- H-terminated Si(001)-(2×1) under −1.5% in-plane strain, reaction SiCl2(g) + H* → SiHCl2* (insertion in a surface bond) at a surface Si atom, 2.29 nm² surface cell: ωB97M-V//r²SCAN+rVV10 (remark: not checked against measurements) adsorption energy prior to reaction, negative for binding -0.50 eV, reaction energy with the separated reactants as the zero of energy, to the product -1.81 eV
- hydroxylated α-quartz SiO2(0001) (9.7 geminal silanols/nm²), etch step (*O)2SiF2 + COF2(g) → (*O)SiF3 + *OCOF (COF2 breaking the Si-O back bond), 1.44 nm² surface cell: HSE06-D3(BJ)//r²SCAN+rVV10 with a CCSD(T) cluster correction (remark: not checked against measurements) pre-reaction adsorption energy (negative = favorable) -0.37 eV, product energy minus the sum of the isolated reactant energies 0.76 eV
- amorphous HfO2 surface with an F coverage of 6.7 nm⁻², ligand transfer F* + Zn(C2H5)2 → C2H5* + ZnF(C2H5), which hands C2H5 to a top Hf atom (originally bonded to 5 F and 1 O), 1.19 nm² surface cell: HSE06-D3(BJ)//r²SCAN+rVV10 (remark: not checked against measurements; one patch of a glass that a learned potential made; the surface is metastable, as it has a lower form) pre-reaction adsorption energy, negative for a bound state -1.27 eV, net reaction energy including product desorption, relative to the separated reactants 0.98 eV, reaction energy before product desorption, relative to the separated reactants -0.21 eV, product desorption energy 1.20 eV
- amorphous Si3N4 surface terminated with 4.3 NH2 and 4.3 NH per nm², etch step (*N)3SiF + HF(g) → (*N)2SiF2 + *NH (HF breaking the Si-N back bond), site: Si, initial bonds: F 1.60 Å, N 1.73 Å, N 1.76 Å, N 1.78 Å, bond broken: 1.78 Å, cell area: 1.16 nm²: r²SCAN+rVV10 (remark: not checked against measurements; one patch of a glass that a learned potential made; one site of one small amorphous model; the surface is metastable, as it has a lower form) pre-reaction adsorption energy (negative = favorable) -0.80 eV
- chlorine-passivated (2×1) reconstruction of the germanium (001) surface, outside the reaction site, reaction Si2H6(g) → SiH3* + SiH3* (dissociative adsorption) at the two atoms of one dimer (bare Ge and bare Ge), 2.56 nm² surface cell: HSE06-D3(BJ)//r²SCAN+rVV10 (remark: not checked against measurements) adsorption energy prior to reaction, negative for binding -1.09 eV, reaction energy with the separated reactants as the zero of energy, to the product -2.40 eV